Compound; Space group; Theory; Result
tetragonal La₂Cu₄AgSn₃; P4̄m2; DFT-r2SCAN; "average Bader volume per La atom 23.3 Å3; average Bader volume per Cu atom 16.7 Å3; average Bader volume per Ag atom 21.1 Å3; average Bader volume per Sn atom 25.0 Å3"
hexagonal SnNbSe₂; P6̄m2; DFT-r2SCAN; "average Bader volume per Sn atom 30.1 Å3; average Bader volume per Nb atom 14.2 Å3; average Bader volume per Se atom 25.4 Å3"
orthorhombic Ta₂Ru₃Pd₃; Pmmm; DFT-r2SCAN; "average Bader volume per Ta atom 12.6 Å3; average Bader volume per Ru atom 15.6 Å3; average Bader volume per Pd atom 15.4 Å3"
tetragonal Rb2TeBr6; I4/m; r2SCAN+rVV10; "average Bader volume per Rb atom 29.5 Å3; average Bader volume per Te atom 19.2 Å3; average Bader volume per Br atom 38.1 Å3"
tetragonal W₃Mo₄; I4/mmm; DFT-r2SCAN; "average Bader volume per W atom 16.4 Å3; average Bader volume per Mo atom 15.3 Å3"
tetragonal Mn₂Co₂Ir₂AlSi; P4̄m2; DFT-r2SCAN; "average Bader volume per Mn atom 9.5 Å3; average Bader volume per Co atom 11.9 Å3; average Bader volume per Ir atom 21.1 Å3; average Bader volume per Al atom 4.9 Å3; average Bader volume per Si atom 10.2 Å3"
defect chalcopyrite CdGa2Se4; I-4; r2SCAN+rVV10; "average Bader volume per Cd atom 21.4 Å3; average Bader volume per Ga atom 14.6 Å3; average Bader volume per Se atom 32.0 Å3"
Ba2Pt3ZnSi4; P-4m2; DFT-r2SCAN; "average Bader volume per Ba atom 22.8 Å3; average Bader volume per Pt atom 24.7 Å3; average Bader volume per Zn atom 15.1 Å3; average Bader volume per Si atom 15.7 Å3"
MoO(P2O7); C2/m; r2SCAN+rVV10; "average Bader volume per Mo atom 8.6 Å3; average Bader volume per P atom 2.8 Å3; average Bader volume per O atom 14.7 Å3"
tetragonal AgTeSe₂; I4/mmm; DFT-r2SCAN; "average Bader volume per Ag atom 19.5 Å3; average Bader volume per Te atom 26.8 Å3; average Bader volume per Se atom 24.0 Å3"
NpPS; Cm; DFT-r2SCAN; "average Bader volume per Np atom 19.2 Å3; average Bader volume per P atom 19.9 Å3; average Bader volume per S atom 22.7 Å3"
tetragonal ZnGaSn₂; P4/mmm; DFT-r2SCAN; "average Bader volume per Zn atom 18.0 Å3; average Bader volume per Ga atom 19.9 Å3; average Bader volume per Sn atom 25.1 Å3"